Crystal & Case & Method & Remark & Result \\
\hline
adsorbate-free β-phase Ga$_2$O$_3$(010) & ordered monolayer of the carboxylic acid C7H6O2 (R-COOH → RCOO* + H*, R = phenyl, H* on a surface anion), 2-molecule cell, 2.91 molecules/nm² & rev-vdW-DF2 & this kind of calculation missed its lab check; such changes were mostly too negative & WF shift vs. uncoated substrate (flat-band vacuum-level step) -2.23 eV \\
unmodified AlN (10$\bar{1}$0) surface & ordered monolayer of the thiol C11H24S (R-SH → RS* + H*, R = undecyl, H* on a surface anion), 2-molecule cell, 4.32 molecules/nm² & optB88-vdW on rev-vdW-DF2 geometries & this kind of calculation missed its lab check; such changes were mostly too negative & WF shift vs. uncoated substrate (flat-band vacuum-level step) -0.46 eV \\
bare Rh(111) surface & ordered monolayer of the carboxylic acid C12H22O2 (R-COOH → RCOO* + ½ H2, R = undec-10-enyl), 1-molecule cell, 5.36 molecules/nm² & BEEF-vdW on rev-vdW-DF2 geometries & this kind of calculation missed its lab check; such changes were mostly too negative & work function change upon coating -1.16 eV \\
bare Ru(10$\bar{1}$0) surface & ordered monolayer of the thiol C12H26S (R-SH → RS* + ½ H2, R = dodecyl), 1-molecule cell, 4.36 molecules/nm² & r2SCAN+rVV10 on rev-vdW-DF2 geometries & this kind of calculation missed its lab check; such changes were mostly too negative & work function change upon coating -1.01 eV \\
unmodified RuO$_2$ (110) surface & ordered monolayer of the alcohol C8H18O (R-OH → RO* + H*, R = octyl, H* on a surface anion), 2-molecule cell, 3.4 molecules/nm² & optB88-vdW on rev-vdW-DF2 geometries & this kind of calculation missed its lab check; r2SCAN+rVV10's magnetism here may be an artefact; such changes were mostly too negative; noisy by about 0.05 eV; without spin, though the layer may be magnetic & work function change upon coating -0.63 eV \\
bare Al(111) surface & ordered monolayer of the phosphonic acid C18H39O3P (R-PO(OH)2 → RPO3H* + ½ H2, R = octadecyl), 1-molecule cell, 4.84 molecules/nm² & optB88-vdW on rev-vdW-DF2 geometries & this kind of calculation missed its lab check; such changes were mostly too negative; noisy by about 0.05 eV; a thicker slab binds a little more weakly & work function change upon coating -2.05 eV \\
bare Ni(111) surface & ordered monolayer of the carboxylic acid C9H18O2 (R-COOH → RCOO* + ½ H2, R = octyl), 2-molecule cell, 5.5 molecules/nm² & r2SCAN+rVV10 on rev-vdW-DF2 geometries & this kind of calculation missed its lab check; such changes were mostly too negative & work function change upon coating -1.40 eV \\
bare Cu(110) surface & ordered monolayer of the phosphonic acid C12H27O3P (R-PO(OH)2 → RPO3H* + ½ H2, R = dodecyl), 1-molecule cell, 3.72 molecules/nm² & optB88-vdW on rev-vdW-DF2 geometries & this kind of calculation missed its lab check; such changes were mostly too negative; noisy by about 0.05 eV; a thicker slab binds a little more weakly & work function change upon coating -0.68 eV \\
hydroxyl-covered (0001) plane of α-phase Al$_2$O$_3$ with 15.3 × 10¹⁴ bridging OH groups per cm² & ordered monolayer of the silanetriol C6H7F9O3Si (O-H* + R-Si(OH)3 → O-Si(OH)2R* + H2O, R = 1H,1H,2H,2H-perfluorohexyl), 1-molecule cell, 2.56 molecules/nm² & BEEF-vdW on rev-vdW-DF2 geometries & this kind of calculation missed its lab check; such changes were mostly too negative; the silanes aren't cross-linked & WF shift vs. uncoated substrate (flat-band vacuum-level step) 0.89 eV \\
bare Au(111) surface & ordered monolayer of the alkyne C14H26 (R-C≡CH → RCC* + ½ H2, R = dodecyl), 2-molecule cell, 3.92 molecules/nm² & optB88-vdW on rev-vdW-DF2 geometries & this kind of calculation missed its lab check; such changes were mostly too negative; noisy by about 0.05 eV; without the herringbone reconstruction & work function change upon coating -1.91 eV \\
adsorbate-free monoclinic ZrO$_2$($\bar{1}$11) surface & ordered monolayer of the carboxylic acid C13H23F3O2 (R-COOH → RCOO* + H*, R = 12,12,12-trifluorododecyl, H* on a surface anion), 1-molecule cell, 2.25 molecules/nm² & optB88-vdW on rev-vdW-DF2 geometries & this kind of calculation missed its lab check; such changes were mostly too negative & WF shift vs. uncoated substrate (flat-band vacuum-level step) -0.88 eV \\
bare wurtzite ZnO(10-10) & ordered monolayer of the sulfonic acid C8H18O3S (R-SO3H → RSO3* + H*, R = octyl, H* on a surface anion), 2.98 molecules per nm², 1 per cell & BEEF-vdW on rev-vdW-DF2 geometries & this kind of calculation missed its lab check; such changes were mostly too negative & WF shift vs. uncoated substrate (flat-band vacuum-level step) 0.22 eV \\
bare Ag(111) surface & ordered monolayer of the carboxylic acid C7HF5O2 (R-COOH → RCOO* + ½ H2, R = pentafluorophenyl), 1-molecule cell, 2.78 molecules/nm² & optB88-vdW on rev-vdW-DF2 geometries & this kind of calculation missed its lab check; such changes were mostly too negative; noisy by about 0.05 eV & work function change upon coating 0.76 eV \\
pristine (110) surface of rutile TiO$_2$ & ordered monolayer of the carboxylic acid C12H24O3 (R-COOH → RCOO* + H*, R = 11-hydroxyundecyl, H* on a surface anion), 1-molecule cell, 2.61 molecules/nm² & r2SCAN+rVV10 on rev-vdW-DF2 geometries & this kind of calculation missed its lab check; sensitive to the slab's thickness; such changes were mostly too negative & WF shift vs. uncoated substrate (flat-band vacuum-level step) -1.26 eV \\
bare W(110) surface & ordered monolayer of the thiol C6HF5S (R-SH → RS* + ½ H2, R = pentafluorophenyl), 2-molecule cell, 4.04 molecules/nm² & rev-vdW-DF2 & this kind of calculation missed its lab check; such changes were mostly too negative & work function change upon coating -0.05 eV \\
bare Ti(0001) & ordered monolayer of the carboxylic acid C13H26O2 (R-COOH → RCOO* + ½ H2, R = dodecyl), 5.39 molecules per nm², 2 per cell & rev-vdW-DF2 & this kind of calculation missed its lab check; r2SCAN+rVV10's magnetism here may be an artefact; such changes were mostly too negative; a carboxylate has bent over, and binds through its carbon too; without spin, though the layer may be magnetic & work function change upon coating -1.42 eV \\